First-principles data

orthorhombic CdLaCsTe3 (Cmcm) / r2SCAN+rVV10 / density: 5.38 g/cm³ / energy above competing phases: -21 meV/atom / cohesive energy: 3.66 eV/atom; vs observed: density 5.404 g/cm³ (orthorhombic, calculated from X-ray cell)